First-principles data

Q: What does r2SCAN give for a single rhodium impurity atom in B2 TaW (remark: it replaces W)?
A: The dissolution enthalpy under solute-saturated conditions is -0.15 eV and the volume change is -2.2 Å³ per solute atom.